We ran PBEsol on D022 tantalum trialuminide(100) surface [I4/mmm, no. 139] (11.5 Å film) and found that its electronic density of states near the Fermi level (within about 0.2 eV) is 0.398 states/eV per atom.

When a slab cut parallel to the (100) plane of Pd2InSb (about 8 Å thick (on the ordered crystal's own axes), with Au for the outermost In) is calculated with PBE, the electronic density of states near the Fermi level (within about 0.2 eV) is 0.607 states/eV per atom.

We ran LDA on Li2FeNiO4 [I-4m2, no. 119] and found that its electronic density of states near the Fermi level (within about 0.2 eV) is 0.691 states/eV per atom, its spin polarization around the Fermi energy is -57.64 % and its maximum site-projected spin moment is 2.132 μB.

We ran PBEsol on LaPd2Sb2(100) surface [P4/nmm, no. 129] (9.3 Å film) and found that its electronic density of states near the Fermi level (within about 0.2 eV) is 0.542 states/eV per atom.

We ran PBE on antimony arsenide [R3m, no. 160] (remark: doubtful) and found that its electronic density of states near the Fermi level (within about 0.2 eV) is 0.073 states/eV per atom.

We ran PBE on distrontium cuprate(100) surface [Immm, no. 71] (5.3 Å film) and found that its electronic density of states near the Fermi level (within about 0.2 eV) is 0.385 states/eV per atom.

When hcp cobalt(0001) surface (11.9 Å film) is calculated with PBEsol, the electronic density of states near the Fermi level (within about 0.2 eV) is 0.856 states/eV per atom, the spin polarization around the Fermi energy is -63.72 % and the maximum site-projected spin moment is 1.692 μB.

We ran PBE+D3(BJ) on an isolated sheet of SnSTe [P3m1, no. 156] (1 layer) and found that its electronic density of states near the Fermi level (within about 0.2 eV) is 0.408 states/eV per atom.

We ran r2SCAN on tungsten and found that its electronic density of states near the Fermi level (within about 0.2 eV) is 0.388 states/eV per atom and its avg. Fermi velocity vF is 8.593 10⁵ m/s.

We ran WC on Ti2NbN3(110) surface [I4/mmm, no. 139] (8.6 Å film) and found that its electronic density of states near the Fermi level (within about 0.2 eV) is 0.475 states/eV per atom.

We ran PBE on Mo [Im-3m] and found that its electronic density of states near the Fermi level (within about 0.2 eV) is 0.631 states/eV per atom and its avg. Fermi velocity vF is 7.781 10⁵ m/s.

We ran PBEsol on MnFe2Ni3(001) surface [P2/m, no. 10] (18.2 Å film) and found that its electronic density of states near the Fermi level (within about 0.2 eV) is 1.056 states/eV per atom, its spin polarization around the Fermi energy is -0.13 % and its maximum site-projected spin moment is 2.819 μB.

When an isolated sheet of Hf4Se4Te3S [P3m1, no. 156] (2 layers) is calculated with optB88-vdW (remark: doubtful), the electronic density of states near the Fermi level (within about 0.2 eV) is 0.123 states/eV per atom.

When Ti2CN [C2/m, no. 12] is calculated with r2SCAN, the electronic density of states near the Fermi level (within about 0.2 eV) is 0.316 states/eV per atom.

When a slab cut parallel to the (111) plane of indium (about 9 Å thick, with Ta for the outermost In) is calculated with PBEsol, the electronic density of states near the Fermi level (within about 0.2 eV) is 1.289 states/eV per atom.

When tetragonal tungsten disilicide(101) surface (14.8 Å film) is calculated with LDA, the electronic density of states near the Fermi level (within about 0.2 eV) is 0.373 states/eV per atom.

We ran rev-vdW-DF2 on TiZrTe4 [P2/m] (remark: doubtful: the k-mesh, or the interpolation on it, may be too coarse) and found that its electronic density of states near the Fermi level (within about 0.2 eV) is 0.380 states/eV per atom.

We ran PBE on WMoC(010) surface [P21212, no. 18] (5.2 Å film) and found that its electronic density of states near the Fermi level (within about 0.2 eV) is 0.663 states/eV per atom.

We ran PBE+D3 on an isolated sheet of Sr2CuO2I2 [I4/mmm, no. 139] (2 layers) (remark: doubtful) and found that its electronic density of states near the Fermi level (within about 0.2 eV) is 0.141 states/eV per atom.

We ran PBE on TiCoSi(100) surface [Pnma, no. 62] (12.1 Å film) and found that its electronic density of states near the Fermi level (within about 0.2 eV) is 0.900 states/eV per atom.

When the (0001) surface of Cu3Sn [P63/mmc] (4.3 Å film) is calculated with PBE, the electronic density of states near the Fermi level (within about 0.2 eV) is 0.426 states/eV per atom.

We ran revPBE on a slab cut parallel to the (110) plane of Li2GaPTe (about 10 Å thick (on the ordered crystal's own axes), with Ag for the outermost Li) and found that its electronic density of states near the Fermi level (within about 0.2 eV) is 0.284 states/eV per atom.

We ran PBEsol on the (100) surface of Y2AlSi2 [Immm] (12.2 Å film) and found that its electronic density of states near the Fermi level (within about 0.2 eV) is 0.596 states/eV per atom.

We ran LDA on HfTiSi2 [P21/m] and found that its electronic density of states near the Fermi level (within about 0.2 eV) is 0.274 states/eV per atom.

When the (110) surface of MnRh [Pm-3m] (12.7 Å film) is calculated with PW91, the electronic density of states near the Fermi level (within about 0.2 eV) is 0.905 states/eV per atom, the spin polarization around the Fermi energy is 53.80 % and the maximum site-projected spin moment is 3.956 μB.

When orthorhombic molybdenum digermanide(100) surface (6.3 Å film) is calculated with PBEsol, the electronic density of states near the Fermi level (within about 0.2 eV) is 0.648 states/eV per atom.

When CoNi2Si6(11-20) surface [P-3m1, no. 164] (7.5 Å film) is calculated with PBEsol (remark: doubtful), the electronic density of states near the Fermi level (within about 0.2 eV) is 0.237 states/eV per atom.

We ran PBEsol on MoGeSi(110) surface [I4mm, no. 107] (7.0 Å film) and found that its electronic density of states near the Fermi level (within about 0.2 eV) is 0.741 states/eV per atom.

We ran PBEsol on the (11-20) surface of FeCoSi4 [R-3m] (5.6 Å film) (remark: doubtful) and found that its electronic density of states near the Fermi level (within about 0.2 eV) is 0.546 states/eV per atom.

When the (11-20) surface of InPbTe2 [R-3m] (9.0 Å film) is calculated with PBE, the electronic density of states near the Fermi level (within about 0.2 eV) is 0.222 states/eV per atom.

We ran PBE on B2 PdCu(110) surface (6.4 Å film) (remark: doubtful) and found that its electronic density of states near the Fermi level (within about 0.2 eV) is 0.825 states/eV per atom.

We ran r2SCAN+SOC on the (11-20) surface of Pb2CGe [R3m] (6.1 Å film) and found that its electronic density of states near the Fermi level (within about 0.2 eV) is 0.338 states/eV per atom.